Calculated properties

At the r²SCAN on HSE06 geometries level, a pair made of an O vacancy defect and an Y-for-Zr substitution in ordered Hf0.5Zr0.5O2 (No. 7) (polar orthorhombic phase, Hf and Zr in alternate (001) planes, charge 0, spin 1/2, on the O site with 1 Hf and 2 Zr at a mean 2.11 Å, about C1 symmetry, nucleus: Hf with 6 O at 2.03 to 2.20 Å, with the most spin) shows a local spin population from Voronoi analysis of 0.236 electrons. At the r²SCAN-D4/SMD//B3LYP-D4 level, aqueous Si-N scission with H2PO4⁻ as the etching species (Si(CH3)(NH2)2-NHSiH3 cluster for SiCN) (3 further explicit waters, etchant at 1 mol/L, associative path) (remark: this method missed its lab check; probably overstates the barrier, as another protonated group would leave first; ωB97M-V's Si-N barriers are far below those from measured etch rates) shows a ΔG‡(25 °C, largest rise from reactants or any earlier minimum, incl. off-path) of 38.8 kJ/mol and a per-bond log10 TST rate (rate in s⁻¹) for 1 M etchant at T = 25 °C of 6.0. At the HSE06 on r²SCAN geometries level, an In atom (bonded to 5 O; to 6 O without the defect; 3.97 Å from the defect) at interstitial H (charge -1; as a hydroxyl; nearest metals In at 2.3 Å, In at 2.7 Å, In at 2.7 Å, In at 2.8 Å and In at 3.1 Å) in amorphous In2O3 (remark: such values missed their lab check, which had only other elements; a learned potential made the glass; it may ionize in a larger cell; metals trap two of the electrons, and in HSE06 such forms are almost never as stable as charge +1; includes a lasting rearrangement of the glass) shows a C_Q(¹¹⁵In) of -210 MHz. According to HSE06, Mn on Ga's site next to S on N's site in wurtzite GaN (P63mc) (net spin 3 μB at charge +2 and 4 μB at charge +1) (remark: the pair isn't bound at some charges; such values missed their lab check) has a photoluminescence linewidth at 0 K for recombination of a conduction-band electron with the defect in charge state +2 of 0.41 eV.